Computed values

We ran r2SCAN meta-GGA on HfNbF₆ (#225) (remark: doubtful: a missing or small moment may come from starting with too little spin, or none; without LO-TO splitting) and found that its ω_max(Γ) is 540 cm-1.
We ran PET-OMAD-S (machine-learned potential) on SiO2 (C2221) and found that its frequency of the lowest Γ-point optical mode (negative values denote imaginary frequencies) is 43.15 cm-1.